First-principles data

LAK ΔSCF on r2SCAN geometries gives a Ga atom (with a share of the trapped electrons; neighbours O at 1.86 and 1.87 Å; nearest metal Ga at 2.56 Å; 3.53 Å from the defect) at an O vacancy holding one H (charge -1; as H on metal; the missing O was bonded to 1 Ga and 2 Zn; nearest metals Ga at 1.8 Å, Zn at 2.0 Å, Zn at 2.7 Å, Ga at 3.0 Å and Ga at 3.3 Å) in a-InGaZnO4 cooled at a rate of 3 × 10¹² K/s (remark: not checked against measurements; a learned potential made the glass; metals trap two of the electrons, and in HSE06 such forms are almost never as stable as charge +1; includes a lasting rearrangement of the glass; without the cell's charged background, about 0.2 eV higher per unit of positive charge) a core-level Ga 2p binding-energy shift (relative to its element's mean in the defect-free film) of -0.38 eV.